Simulation summary

Crystal; Space group; Case; Method; Remark; Result
VOF2 (vanadium(IV) oxyfluoride); P1, #1; Ga dopant on a vanadium site (Ga_V) (site 4 of 4), 1 in 12; r2SCAN; doubtful: the cells may differ in a second way, such as a distortion that only some of them made, so their differences needn't come from the stated change; "calculated widest gap in the density of states around EF 0.737 eV; calculated energy gap between occupied and unoccupied states 0.737 eV"
InAl3As3Sb; Amm2, #38; neutral Al-on-As antisite (Al_As) (next to 3 Al and 1 In), 32-atom cell; HSE06; -; "calculated widest gap in the density of states around EF 0.445 eV; calculated energy gap between occupied and unoccupied states 0.165 eV"
NaRhS2; R-3m, #166; neutral Rh-on-S antisite (Rh_S), 28-atom cell; HSE06; doubtful; calculated widest gap in the density of states around EF 1.720 eV
KGaPH; P3m1, #156; As dopant on a P site (As_P), 25% As; HSE06; -; "calculated widest gap in the density of states around EF 2.452 eV; calculated energy gap between occupied and unoccupied states 2.452 eV"
orthorhombic BeSiN2; Pna21; Pt substituting for Be, 1 in 8; PBEsol0; -; "calculated widest gap in the density of states around EF 2.691 eV; calculated energy gap between occupied and unoccupied states 2.198 eV; net magnetic moment of the simulation cell (spin only) 2 μB; largest local magnetic moment (spin contribution) 0.934 μB"
MgCd3S4; P3m1, #156; Be dopant on a Mg site (Be_Mg), 1 in 4; HSE06; -; "calculated widest gap in the density of states around EF 2.538 eV; calculated energy gap between occupied and unoccupied states 2.538 eV"
SiN2; Pa-3; Pt substituting for Si, 25% Pt; GFN1-xTB (tight binding); doubtful; calculated widest gap in the density of states around EF 3.376 eV
K3H2F; I4/mmm; Cl substituting for F, 1 in 9; r2SCAN; -; "calculated widest gap in the density of states around EF 4.395 eV; calculated energy gap between occupied and unoccupied states 4.395 eV"